[B2GP-PLYP-D3(BJ)//ωB97X-D3(BJ)] the gas-phase dissociative electron attachment e⁻ + SiH3(iBu) → SiH2(iBu)⁻ + H (remark: not checked against measurements): thermochemical threshold energy at 0 K = 2.71 eV
[PBE0-D3(BJ)//ωB97X-D3(BJ)] gas-phase dissociative ionization e⁻ + MoCp2(OMe)2 → MoCp(OMe)2⁺ + Cp + 2 e⁻ (remark: not checked against measurements): thermochemical threshold energy at 0 K = 7.99 eV
[CCSD(T)//ωB97X-D3(BJ)] gas-phase dissociative ionization e⁻ + MeCpH → MeCp⁺ + H + 2 e⁻, parent molecule: 1-methylcyclopentadiene (remark: a ground state's spin is unsure): thermochemical threshold energy at 0 K = 11.53 eV
[ωB97M-V//ωB97X-D3(BJ)] gas-phase dissociative ionization e⁻ + SiPhF3 → SiF3 + Ph⁺ + 2 e⁻ (remark: not checked against measurements): thermochemical threshold energy at 0 K = 12.85 eV
[ωB97M-V//ωB97X-D3(BJ)] gas-phase dissociative ionization e⁻ + Hf(NH2)(NMe2)2 → Hf(NMe2)2⁺ + NH2 + 2 e⁻ (remark: not checked against measurements): thermochemical threshold energy at 0 K = 10.08 eV
[CCSD(T)//ωB97X-D3(BJ)] the gas-phase dissociative ionization e⁻ + LaCl2 → LaCl + Cl⁺ + 2 e⁻ (remark: not checked against measurements; a ground state's spin is unsure): thermochemical threshold energy at 0 K = 18.02 eV
[CCSD(T)//ωB97X-D3(BJ)] gas-phase dissociative ionization e⁻ + AuMe(PH3) → Au(PH3)⁺ + CH3 + 2 e⁻ (remark: not checked against measurements): thermochemical threshold energy at 0 K = 9.77 eV
[B2GP-PLYP-D3(BJ)//ωB97X-D3(BJ)] TeF2 + F⁺ + 2e⁻ channel in the electron ionization of gas-phase TeF3 (remark: not checked against measurements): thermochemical threshold energy at 0 K = 20.60 eV
[PBE0-D3(BJ)//ωB97X-D3(BJ)] gas-phase electron-impact dissociative ionization IrO(OH)2 + e⁻ → OH⁺ + IrO(OH) + 2e⁻ (remark: not checked against measurements): thermochemical threshold energy at 0 K = 16.04 eV
[ωB97M-V//ωB97X-D3(BJ)] the gas-phase dissociative electron attachment e⁻ + RuH(PF3)4 → Ru(PF3)4⁻ + H (remark: not checked against measurements): thermochemical threshold energy at 0 K = -0.11 eV
[r2SCAN-D4//ωB97X-D3(BJ)] the gas-phase dissociative electron attachment e⁻ + SiMe3(OMe) → SiMe2(OMe)⁻ + CH3 (remark: not checked against measurements): thermochemical threshold energy at 0 K = 2.87 eV
[B2GP-PLYP-D3(BJ)//ωB97X-D3(BJ)] dipolar dissociation (DD) channel e⁻ + VO(OH) → [OH]⁻ + [VO]⁺ + e⁻ (gas phase) (remark: not checked against measurements): thermochemical threshold energy at 0 K = 9.95 eV
[PBE0-D3(BJ)//ωB97X-D3(BJ)] gas-phase dissociative ionization e⁻ + ZnEt(iPr) → ZnEt⁺ + iPr + 2 e⁻ (remark: not checked against measurements): thermochemical threshold energy at 0 K = 9.41 eV
[r2SCAN-D4//ωB97X-D3(BJ)] the gas-phase ion-pair formation e⁻ + Si(SiMe3)Cl2 → SiCl2⁻ + SiMe3⁺ + e⁻ (remark: not checked against measurements): thermochemical threshold energy at 0 K = 6.87 eV
[PBE0-D3(BJ)//ωB97X-D3(BJ)] the gas-phase dissociative electron attachment e⁻ + GeCpMe3 → GeCpMe2⁻ (rearranged) + CH3 (remark: not checked against measurements): thermochemical threshold energy at 0 K = 1.65 eV
[ωB97M-V//ωB97X-D3(BJ)] gas-phase ion-pair formation e⁻ + Cu(acac) → Cu⁺ + acac⁻ + e⁻, acac: acetylacetonato (remark: not checked against measurements): thermochemical threshold energy at 0 K = 8.40 eV